DFT results

Formula  System  Theory  Remark  Mo-F separation at the saddle point for the dissociating bond [Å]  Magnitude of the imaginary vibrational wavenumber at the saddle point, slab kept rigid [cm^-1]  Transition-state net Bader charge of the adsorbate [e]  Zero-point vibrational energy correction to the forward reaction barrier [eV]
the reaction MoOF4* → MoOF3* + F* on Mo(110) precovered with 10.7 NH per nm²  1.12 nm² cell  rev-vdW-DF2  the barrier may be too high, as the path starts above the reactants' lowest state; the layer rearranges into a higher form than its reference, and a lower one may exist  2.88  90  -2.02  -0.01